When gaseous GaH3 is calculated with HSE06-D3(BJ)//r2SCAN+rVV10 (remark: only r2SCAN+rVV10 has a lab check's verdict), the dimerisation energy (per dimer, negative if bound) is -1.25 eV.